Mn3Ga (P6_3/mmc)
functional: LDA
density of states within about 0.2 eV of the Fermi level: 1.428 states/eV per atom
spin polarisation near the Fermi level: 41.59 %
largest spin moment on one atom: 0.740 μB
experiment: Mn3Ga (D0_22, I4/mmm): ordered moment 3.29 μB (for Mn, 2b site, total magnitude, tilted 21 deg from c-axis, neutron diffraction)

CaF2-type cobalt disilicide
functional: PBE
density of states within about 0.2 eV of the Fermi level: 0.350 states/eV per atom
mean Fermi velocity: 7.392 10⁵ m/s

InBi (P4/nmm), (100) surface, 7.5 Å film
functional: PBEsol
density of states within about 0.2 eV of the Fermi level: 0.574 states/eV per atom

CaCu2Si2 (I4/mmm), (100) surface, 4.1 Å film
functional: r2SCAN
density of states within about 0.2 eV of the Fermi level: 0.540 states/eV per atom

CdI2-type FeBr2 (P-3m1), sheet, 2 layers
functional: r²SCAN+rVV10
density of states within about 0.2 eV of the Fermi level: 0.839 states/eV per atom
spin polarisation near the Fermi level: -100 %
largest spin moment on one atom: 3.579 μB

MnPd2Li (Fm-3m)
functional: r2SCAN
density of states within about 0.2 eV of the Fermi level: 0.217 states/eV per atom
mean Fermi velocity: 9.151 10⁵ m/s
spin polarisation near the Fermi level: -4.15 %
largest spin moment on one atom: 4.058 μB

PtNi3 (C2/m), (100)-oriented surface, 12.7 Å thick film
functional: PBEsol
density of states within about 0.2 eV of the Fermi level: 1.723 states/eV per atom
spin polarisation near the Fermi level: -77.91 %
largest spin moment on one atom: 0.745 μB

C54 TiSi2 (Fddd), (001) surface, 12.7 Å film
functional: r2SCAN
density of states within about 0.2 eV of the Fermi level: 0.518 states/eV per atom

PdNiGeSi (Pmc21), (010) surface, 5.9 Å film
functional: LDA
density of states within about 0.2 eV of the Fermi level: 0.540 states/eV per atom

NiAl3 (R-3m), (11-20) surface, 4.2 Å film
functional: PBEsol
density of states within about 0.2 eV of the Fermi level: 0.650 states/eV per atom

ordered TiSi0.5Ge0.5, (100)-oriented film, ~7 Å thick, indexed on the ordered crystal's axes, outermost Ti replaced by Nb
functional: LDA
density of states within about 0.2 eV of the Fermi level: 0.737 states/eV per atom

HfMoSi (Pnma), (001) surface, 12.3 Å film
functional: PBE
density of states within about 0.2 eV of the Fermi level: 0.539 states/eV per atom

B2 nickel monoaluminide (Pm-3m), (110)-oriented surface, 8.1 Å thick film
functional: PBE
density of states within about 0.2 eV of the Fermi level: 0.498 states/eV per atom

BaPtSi3 (I4mm)
functional: LDA
density of states within about 0.2 eV of the Fermi level: 0.329 states/eV per atom

NbWTe4 (Cm), sheet, 2 layers
functional: PBE+D3(BJ)
density of states within about 0.2 eV of the Fermi level: 0.546 states/eV per atom

NbSiAs (P4/nmm), (100)-oriented surface, 5.3 Å thick film
functional: r2SCAN
density of states within about 0.2 eV of the Fermi level: 0.734 states/eV per atom